Calculated properties

With r2SCAN meta-GGA, we obtain for a (001)-oriented orthorhombic Al5GaRh6 surface (Cmmm, No. 65) (top layer a half layer of GaAl2, then 3 Rh) a change in distance of the outermost Al atoms from the slab midplane on relaxation of -0.24 Å and a change in distance of the outermost Ga atoms from the slab midplane on relaxation of -0.19 Å.
With r2SCAN meta-GGA, we obtain for a (001)-oriented pseudobrookite magnesium dititanate surface (top layer a half layer of MgO, then O) a change in distance of the outermost Mg atoms from the slab midplane on relaxation of -0.21 Å and a change in distance of the outermost O atoms from the slab midplane on relaxation of -0.11 Å.
With r2SCAN meta-GGA, we obtain for the (10-10) surface of CoNb4S8 (P63/mmc) (ending in 2 Nb over 4 S) a change in distance of the outermost Nb atoms from the slab midplane on relaxation of -0.30 Å.
Calculations on a (10-10)-oriented hexagonal PdLaP surface (P63/mmc, No. 194) (top layer a half layer of La, then PdP) with r2SCAN meta-GGA yield a change in distance of the outermost La atoms from the slab midplane on relaxation of -0.38 Å.